First-principles data

Crystal; Space group; Case; Method; Result
HfPo; No. 194; -; DFT (r2SCAN); E_f -0.17 eV per atom
MgRh₂PdB; No. 123; neutral Mg antisite on the Rh site (Mg_Rh), 30-site supercell; rev-vdW-DF2; N(E) within ~0.4 eV of E_F 0.601 states/eV per atom